Task: estimate the DD-PBE0 on HSE06 geometries result for the V_{In}–H_{i} center in IGZO (InGaZnO4) (No. 10) (Ga and Zn ordered in rows, charge -1, spin 1/2, on the In site with 6 O at a mean 2.19 Å, about Cs symmetry, nucleus: Ga with 5 O at 1.87 to 2.17 Å, 3.7 Å from the atom with the most spin, mean of 2 alike).
Answer: ⁶⁹Ga nuclear quadrupole coupling eQV_zz/h 10.3 MHz and spin density integrated over the atom's Voronoi cell -0.001 electrons

Q: What does transition-state theory with Eckart tunneling on PBE0-D3(BJ)//ωB97X-D3(BJ) (ωB97X-V for some structures) give for the gas-phase ligand exchange Co(CH2CHCH2)(CO)3 + AlCl3 → CoCl(CO)3 + Al(CH2CHCH2)Cl2 (remark: not checked against measurements; needs a change of spin, so may be far slower; overstated, as the saddle lies below the reactants)?
A: The log₁₀ k_∞ at 100 °C (singlet PES, k_∞ in cm³ molec⁻¹ s⁻¹) is -15.8, the log₁₀ k_∞ at 200 °C (singlet PES, k_∞ in cm³ molec⁻¹ s⁻¹) is -14.9, the log₁₀ k_∞ at 300 °C (singlet PES, k_∞ in cm³ molec⁻¹ s⁻¹) is -14.9 and the log₁₀ k_∞ at 400 °C (singlet PES, k_∞ in cm³ molec⁻¹ s⁻¹) is -14.9.

Task: estimate the rev-vdW-DF2 result for an ordered monolayer of the aminosilane C14H16F17NSi (O-H* + R-SiMe2(NMe2) → O-SiMe2R* + HNMe2, R = 1H,1H,2H,2H-perfluorodecyl) on hydroxylated α-Al2O3(0001), with 15.3 bridging OH per nm² (2.56 molecules per nm², 2 per cell) (remark: this kind of calculation missed its lab check).
Answer: monolayer height, measured from the uncoated surface's highest atom to the molecules' highest atom with H omitted 12.4 Å

Q: What does r²SCAN+rVV10 give for the etch step (*O)3HfF + HCl(g) → (*O)2HfClF···*OH (HCl adding across the Hf-O back bond; Hf in place of the reacting Si atom) on α-cristobalite SiO2(101) with 4.9 single silanols per nm² (1.63 nm² cell)?
A: The new Hf-Cl bond length in the product is 2.45 Å and the new O-H bond length in the product is 0.98 Å.